Simulation summary

formula & symmetry & case & theory & remark & result \\
\hline
Hf2 S10 Ti2 Zr1 & P3m1 & Br$_{\mathrm{S}}$ (site 8 of 10), 1 out of 30 & LAK & doubtful: the moment doesn't fit the electron count, so bands are partly filled on this k-mesh & cell spin magnetic moment 0.600 μB; maximum local spin moment 0.083 μB \\
Ca2 Mn1 Se4 Sn1 & P2/m & Sn$_{\mathrm{Se}}^{0}$ (next to 3 Ca, 1 Mn and 2 Sn), supercell size: 32 atoms & LDA & - & cell spin magnetic moment 18 μB; maximum local spin moment 4.263 μB \\
reidite (ZrSiO$_4$) & I4$_1$/a & Co$_{\mathrm{Si}}$, 1 out of 4 & r²SCAN & - & cell spin magnetic moment 5 μB; maximum local spin moment 3.174 μB \\
K2MnI5 & I4mm & neutral I vacancy (1-fold site), 32-atom cell & r²SCAN & - & cell spin magnetic moment 17 μB; maximum local spin moment 4.316 μB \\
S1 Se1 Sn1 & - & As$_{\mathrm{S}}$ in a sheet, 1 out of 12 & r²SCAN & - & cell spin magnetic moment 1 μB; maximum local spin moment 0.344 μB \\
Ag3 N1 O3 Se1 & R3c & Sn$_{\mathrm{Se}}$, 1 out of 4 & SCAN+rVV10 & - & cell spin magnetic moment 2 μB; maximum local spin moment 0.211 μB \\
Mg7 Ni1 O8 & P4/mmm & V$_{\mathrm{O}}^{0}$ (site 3 of 4), supercell size: 32 atoms & r²SCAN & - & cell spin magnetic moment 3.974 μB; maximum local spin moment 1.674 μB \\
Cu1 La2 Li1 O2 S2 & P$\bar{4}$m2 & V$_{\mathrm{Cu}}^{0}$, supercell size: 32 atoms & GGA-PBEsol & doubtful & cell spin magnetic moment 0.006 μB; maximum local spin moment 0.001 μB \\
BaAl2O4 & P6322 & As substituting for O (5-fold site), 12.5% As & LDA & - & cell spin magnetic moment 1 μB; maximum local spin moment 0.350 μB \\
thortveitite-type In$_2$Si$_2$O$_7$ & - & Co$_{\mathrm{In}}$, 1 out of 6 & r2SCAN+rVV10 & - & cell spin magnetic moment 4 μB; maximum local spin moment 3.098 μB \\
O4 Pu1 Sr1 & R$\bar{3}$m & Ta$_{\mathrm{Pu}}$, x_Ta = 25% & r²SCAN & - & cell spin magnetic moment 5 μB; maximum local spin moment 1.948 μB \\
ordered In$_{0.625}$Ga$_{0.375}$As & Pm & V$_{\mathrm{As}}^{0}$ (site 5 of 8), supercell size: 32 atoms & r2SCAN+D3(BJ)-ATM & doubtful & cell spin magnetic moment 0.481 μB; maximum local spin moment 0.056 μB \\
As2 Cu3 Fr3 & R$\bar{3}$m & C$_{\mathrm{As}}$, 1 out of 8 & r²SCAN & - & cell spin magnetic moment 1 μB; maximum local spin moment 0.254 μB \\
Cu1 F5 Zn1 & C2/c & O$_{\mathrm{F}}$ (site 1 of 3), 1 out of 20 & r²SCAN & not the ground state; doubtful: the cell isn't fully relaxed & cell spin magnetic moment 9 μB; maximum local spin moment 1.229 μB \\
MnAl & Pm-3m & Ta substituting for Al, 1 in 16 & r²SCAN & doubtful & cell spin magnetic moment 50.59 μB \\
CaPb2SnTe4 & P2/m & neutral Sn-on-Te antisite (next to 1 Ca, 3 Pb and 2 Sn), 32-atom cell & r2SCAN+rVV10 & doubtful: the moment doesn't fit the electron count, so bands are partly filled on this k-mesh & cell spin magnetic moment 1.3 μB; maximum local spin moment 0.265 μB \\
VMo2TaS8 & Pmm2 & neutral Mo vacancy (site 1 of 2), 24-atom cell & HSE06+D3(BJ) & - & cell spin magnetic moment 0.002 μB; maximum local spin moment 0.587 μB \\
KMgH9C2O10 & P-1 & neutral H vacancy (site 4 of 5), 46-atom cell & GGA-PBEsol & - & cell spin magnetic moment 1 μB; maximum local spin moment 0.285 μB \\
Ga2 Ge3 N8 Zn3 & P$\bar{4}$ & C$_{\mathrm{N}}$ (next to 1 Ga, 2 Ge and 1 Zn), 1 out of 16 & r²SCAN & - & cell spin magnetic moment 1 μB; maximum local spin moment 0.327 μB \\
As3 Br1 O6 Pb2 & P2$_1$/m & Si$_{\mathrm{As}}$ (site 1 of 3), 1 out of 12 & r2SCAN+rVV10 & - & cell spin magnetic moment 1 μB \\
Ag2 B1 C11 F10 & Cm & intermediate pair & HLE16 & - & cell spin magnetic moment 2 μB; maximum local spin moment 0.353 μB \\
C14 TaCo2 & P63/mmc & Zr substituting for Co (site 1 of 2), 1 in 24 & r²SCAN & doubtful: two programs disagree under PBEsol & cell spin magnetic moment 35.27 μB \\
chalcopyrite AgInSe$_2$ & I$\bar{4}$2d & As$_{\mathrm{Se}}$, 1 out of 20 & r²SCAN & doubtful: the moment doesn't fit the electron count, so bands are partly filled on this k-mesh & cell spin magnetic moment 0.750 μB; maximum local spin moment 0.229 μB \\
O3 Te1 & - & N$_{\mathrm{O}}$ in a sheet, 1 out of 24 & HLE17 & - & cell spin magnetic moment 1 μB; maximum local spin moment 0.750 μB \\
VCrFeSi & F-43m & neutral Si-on-Cr antisite, 32-atom cell & GGA-PBEsol & doubtful & cell spin magnetic moment 0.007 μB \\
wolframite-type ScTaO$_4$ & - & Lu$_{\mathrm{Ta}}$, x_Lu = 12.5% & GGA-PBEsol & - & cell spin magnetic moment 2 μB; maximum local spin moment 0.231 μB \\
Ac1 H1 O1 & R$\bar{3}$m & V$_{\mathrm{Ac}}^{0}$, supercell size: 24 atoms & GGA-PBEsol & - & cell spin magnetic moment 3 μB; maximum local spin moment 0.336 μB \\
Li2O & Pnma & Fe substituting for Li (3-fold site), 1 in 16 & LDA+U & - & cell spin magnetic moment 3 μB; maximum local spin moment 2.725 μB \\
NaPbIrH6 & F-43m & Bi substituting for Pb, 1 in 4 & v2-sregTM & doubtful & cell spin magnetic moment 0.333 μB; maximum local spin moment 0.072 μB \\
Cs3 F1 O4 S1 & P$\bar{4}$3m & H$_{\mathrm{i}}^{0}$, supercell size: 36 atoms & r²SCAN & - & cell spin magnetic moment 1 μB \\
Bi1 In1 O4 & Cmmm & N$_{\mathrm{O}}$ (next to 2 Bi and 1 In), 1 out of 16 & LDA & - & cell spin magnetic moment 0.991 μB; maximum local spin moment 1.014 μB \\
O4 Sb1 Ta1 & Pnna & W$_{\mathrm{Ta}}$, 1 out of 8 & GGA-PBEsol & doubtful: the moment doesn't fit the electron count, so bands are partly filled on this k-mesh & cell spin magnetic moment 0.556 μB; maximum local spin moment 0.212 μB \\